DFT results

Crystal, System, Theory, Remark, ¹⁷O QCC (C_Q) [MHz]
low-density amorphous InGaZnO4 (5.24 g/cm³), "O atom (bonded to 1 In and 2 Zn; 3.76 Å from the defect) at an O vacancy (charge +2; the missing O was bonded to 1 In, 1 Ga and 1 Zn; nearest metals In at 2.6 Å, Zn at 2.9 Å and Zn at 3.4 Å)", LAK on r2SCAN geometries, such values missed their lab check; a learned potential made the glass; includes a lasting rearrangement of the glass, 5.19